When S at the Σ5 (310)[001] symmetric tilt grain boundary in fcc Ir (interstitial site, solute coverage 1.07 atoms/nm²) is calculated with r²SCAN, the shortest S-Ir distance is 2.27 Å, the Bader charge of the S solute is -0.29 e and the expansion normal to the boundary, relative to the clean one is 0.11 Å.